NiAu4Ag (space group P4/mmm) by r²SCAN -> volume 16.3 Å3/atom
NaScSn2O6 (space group R3, no. 146) by PBEsol -> volume 12.1 Å3/atom
Ba2SrCa (space group F-43m) by PBEsol -> volume 51.3 Å3/atom
Ba2Ca2Cd2AsPBi2 (space group Cm, no. 8) by SevenNet-0 (machine-learned potential) -> volume 31.9 Å3/atom
Ru2AgCu3 (space group Amm2, no. 38) by PBEsol -> volume 13.2 Å3/atom
Mn3Fe6Co4Ni2 (space group P-1, no. 2) by MEAM (force field) -> volume 11.6 Å3/atom
Hf3Zr3GeSi2 (space group P-62m, no. 189) by r²SCAN -> volume 19.6 Å3/atom
Hf5C4N (space group Immm) by PET-OMat-S (machine-learned potential) -> volume 12.4 Å3/atom